First-principles data

* the reaction MoF6(g) + 3 H2O(g) → Mo(s) + 3/2 O2(g) + 6 HF(g): rev-vdW-DF2 (remark: this method missed its lab check, putting depositions too far uphill) electronic reaction energy 8.71 eV, reaction free energy with each gas at 1 bar (200 °C) 6.20 eV, reaction free energy with each gas at 1 bar (300 °C) 5.72 eV, reaction free energy with each gas at 1 bar (400 °C) 5.24 eV